Calculated properties

Compound, Symmetry, Case, Functional, Remark, Result, experiment
Al2Hf3N5, I4/mmm, -, r²SCAN, -, formation energy from the elements -1.50 eV/atom, -
AgPtSe2, P2/m, -, r2SCAN+rVV10, -, mass per unit volume 9.45 g/cc; decomposition energy (negative if stable) 49 meV/atom; cohesive energy (E_coh) 3.96 eV/atom; N(E_F) 0.27 per eV per atom, -
Ni3GeO5, P21, -, r2SCAN+U, -, formation energy from the elements -1.34 eV/atom, -
MnTh2N4, I4/mmm, (001) surface, r²SCAN, -, IP 3.08 eV, -
MnRu2Se5, Pca2_1, -, r2SCAN+rVV10, -, cell volume per atom 18.7 A^3/atom, -
ZnAlCrO4, Imma, (110) surface, r2SCAN+U, may be polar, E_surf 2.05 J/m², -
CoPd5Pb4Se4, P2/m, -, r²SCAN, -, mass per unit volume 9.62 g/cc; decomposition energy (negative if stable) 47 meV/atom; cohesive energy (E_coh) 3.73 eV/atom; N(E_F) 0.18 per eV per atom, -
ReRu, P-6m2, -, r²SCAN, -, shear modulus of elasticity 207 GPa; Young modulus 524 GPa, -
NbMn6AlC2, Fm-3m, -, r²SCAN, -, maximum local magnetic moment 2.66 μB; magnetization 1.40 T; modulus of the electron spin polarization P(E_F) 4 %, -
Mg3TaO5, P1, -, r²SCAN, -, mass per unit volume 5.95 g/cc; decomposition energy (negative if stable) 66 meV/atom, -
LiAsF6, R-3, -, r2SCAN+rVV10, -, shear modulus of elasticity 25 GPa; Young modulus 59 GPa, -
antifluorite Li2Se, Fm-3m, -, HSE, -, calculated E_g^dir 4.39 eV; calculated band-gap energy (incl. SOC) 3.68 eV, -
KCr2OsO6, P6322, -, r2SCAN+U, -, formation energy from the elements -1.93 eV/atom, -
Lu2SnO4, P2/c, -, r2SCAN+rVV10, -, net spin moment 0.00 μ_B/atom, -
U2IrZn3, P6_3/mmc, -, derived from the RPA on the volume (on r2SCAN's orbitals), -, mass density ρ within the random phase approximation (RPA) 14.23 g/cc, -
CuPtS2, P-4m2, -, r2SCAN+rVV10, -, mass per unit volume 7.56 g/cc; decomposition energy (negative if stable) 15 meV/atom; cohesive energy (E_coh) 4.49 eV/atom; N(E_F) 0.38 per eV per atom, -
MgSc2O4, P-1, -, r2SCAN+U, -, cell volume per atom 11.1 A^3/atom, -
Be15Si2P10, Imm2, -, r²SCAN, -, mass per unit volume 2.26 g/cc; cohesive energy (E_coh) 3.97 eV/atom; N(E_F) 0.054 per eV per atom, -
MnSb, F-43m, -, r²SCAN, -, maximum local magnetic moment 4.12 μB; magnetization 0.78 T; modulus of the electron spin polarization P(E_F) 100 %; FM stabilisation energy against the most favourable competing order 71 meV per magnetic atom, "MnSb (NiAs type, P63/mmc): ordered moment = 3.3 μB (powder, for Mn, 293 K, magnetic form factor extrapolated to zero scattering vector, neutron diffraction); MnSb (P63/mmc): saturation magnetisation = 0.892 T (298 K)"
γ-NaAlO2, -, -, HSE, -, calculated E_g^dir 5.53 eV, -
CrB, Pnma, "double counting: fixed, bands: pbesol, kelvin: 600", "PBEsol+DMFT at 600 K with a fixed double counting, paramagnetic", -, DMFT bandgap E_g in the PM phase 0.0 eV; mass enhancement m*/m from DFT+DMFT 1.40; DMFT Sommerfeld coefficient C_el/T per formula unit 5.7 mJ/(mol K²); maximum persistent local magnetic moment along one axis in the paramagnetic state (DMFT) 0.40 μB; maximum root-mean-square z component of the instantaneous local moment in DMFT 1.94 μB, "CrB (orthorhombic, Bf type, Cmcm): band gap = 0 eV (metallic, no gap)"
CrRhS3, P2_1/m, -, r2SCAN+rVV10, -, net spin moment 0.00 μ_B/atom, -
MgSc2ZrO6, R3, -, AFQMC on cohesion (against r2SCAN), -, AFQMC correction to E_coh -0.01 eV/atom, -
Cs3Au3Bi2, P21/m, -, r²SCAN, -, formation energy from the elements -0.46 eV/atom, -
Mo5P3, Pnma, -, r2SCAN+rVV10, -, net spin moment 0.00 μ_B/atom, -
Ti2AuGa, Pmm2, -, r²SCAN, -, calculated electronic band gap 0.00 eV, -
Fe6CoRhPt, P-3m1, "double counting: fixed, bands: r2scan, kelvin: 600", r2SCAN+DMFT at 600 K with a fixed double counting, -, "proportion of states on the magnetic ions at the poorer edge of the DMFT band gap, defined as 0 if the gap is absent or set by a broad band 0.00 %; DMFT average long-lived local moment per Fe atom 2.38 μB", -
Ni6FeO7, C2, -, r2SCAN+U, -, mass per unit volume 6.61 g/cc; decomposition energy (negative if stable) 34 meV/atom, -
Y2CoSnO6, P21/c, -, HSE06+D3, -, calculated E_g^dir 3.71 eV; mass per unit volume 6.41 g/cc, -
Ga9As8N, P1, -, r²SCAN, -, cell volume per atom 21.1 A^3/atom, -
PtSi2O6, P2_1/c, -, r²SCAN, -, formation energy from the elements -2.15 eV/atom, -
Sn5C, P-1, -, r²SCAN, -, formation energy from the elements 0.38 eV/atom, -